formula & case & theory & remark & tantalum 4f7/2 core-electron binding energy shift (ΔCEBE) from the same level in the substrate [eV] \\
\hline
clean c-TaN(100) with a distorted structure & surface Ta atom (bonded to 5 N, and to N of the adsorbate; 0.6 Å below the adsorbate-free surface's top heavy atom) beside intact adsorbed pyrrole, coverage = 0.65/nm2 & RPBE ΔSCF on r2SCAN+rVV10 geometries & its lab check passed, but had no case like this; the thin slab distorts; the surface is metastable, as it has a lower form; the slab is probably too thin, so it may be 0.4 eV off & -0.18 \\